DFT results

ZnSi$_{0.5}$Ge$_{0.5}$As$_{2}$ in I$\bar{4}$2d, random alloy by HSE06 -> gaps to the conduction edge at other points (zone-boundary point k = (0.5, 0.5, 0)) 1.59 eV, gaps to the conduction edge at other points (near k = (0.07, 0, 1)) 1.79 eV
CuAl$_{0.1}$In$_{0.9}$Te$_{2}$ in I$\bar{4}$2d, random alloy by HSE06 -> gaps to the conduction edge at other points (zone-boundary point k = (0.5, 0.5, 0)) 1.50 eV
Ba0.733Sr0.267S3 in P-421m, random alloy by HSE06 -> gaps to the conduction edge at other points (near k = (0, 0, 0.13)) 2.51 eV
AlP$_{0.109}$Sb$_{0.891}$ in F$\bar{4}$3m, random alloy by HSE06 -> gaps to the conduction edge at other points (L) 2.00 eV